DFT results

Crystal & Space group & System & Functional & Result \\
\hline
Al₂SeS & - & 2D sheet, under an in-plane biaxial strain of +3% & r2SCAN+D4 & electron affinity χ 3.91 eV \\
In₃Au & C2/m & - & r²SCAN & average DOS within approximately ±0.2 eV of the Fermi level 0.377 states/eV per atom; Fermi-surface average of v_F 10.06 10⁵ m/s \\